gas-phase dissociation Zn(OH)(hfac) → Zn(OH) + hfac, hfac: hexafluoroacetylacetonato | PBE0-D3(BJ)//ωB97X-D3(BJ) (remark: not checked against measurements) | dissociation energy at 0 K 4.18 eV
the gas-phase dissociation Nb(NEt2)3 → Nb(NEt2)2 + NEt2 | PBE0-D3(BJ)//ωB97X-D3(BJ) (remark: not checked against measurements) | dissociation energy at 0 K 3.12 eV
gas-phase dissociation SiEt(OMe)2 → SiEt(OMe) + OCH3 | r2SCAN-D4//ωB97X-D3(BJ) (remark: not checked against measurements) | dissociation energy at 0 K 3.42 eV
gas-phase dissociation MoCl2(NMe2) → MoCl(NMe2) + Cl | CCSD(T)//ωB97X-D3(BJ) (remark: not checked against measurements) | dissociation energy at 0 K 4.27 eV
gas-phase dissociation SnMe(OMe)2 → SnMe(OMe) + OCH3 | ωB97M-V//ωB97X-D3(BJ) (remark: not checked against measurements) | dissociation energy at 0 K 1.76 eV
O atom loss from gaseous RuO2F2 to form RuOF2 | ωB97M-V//ωB97X-D3(BJ) (remark: not checked against measurements; unsure, as CCSD(T) disagrees) | dissociation energy at 0 K 3.22 eV
gas-phase dissociation Fe(chd)(CO)2 → Fe(CO)2 + chd, chd: 1,3-cyclohexadiene | B2GP-PLYP-D3(BJ)//ωB97X-D3(BJ) (remark: not checked against measurements; a ground state's spin is unsure; spin-contaminated) | dissociation energy at 0 K 2.50 eV
Cl atom loss from gaseous CoFCl2 to form CoFCl | r2SCAN-D4//ωB97X-D3(BJ) (remark: not checked against measurements) | dissociation energy at 0 K 2.76 eV